DFT results

Q: What does PBEsol give for Lu3Au5 (space group P-62m)?
A: The heat of formation is -0.8 eV per atom.